## α-cristobalite SiO₂(101) slab bearing 4.9 single silanols (≡Si-OH) per square nanometer of surface, band of the Si-O stretch of OH bonded to Si (mixed with the motion of the slab's own bonds; bend of OH bonded to Si; the higher in wavenumber of 2 such; one mode per cell) at the reacting site after the step O-H* + SiPh(OMe)3 → O-SiPh(OMe)2* + MeOH, A_cell = 1.6 nm²
rev-vdW-DF2 results
remark: not checked against measurements; the product may have lower forms
surface-normal component of the infrared intensity per cell: 9.0 km/mol

## L10 GaTi
r²SCAN results
lattice parameter a: 2.795 Å
unit cell dimension c: 3.952 Å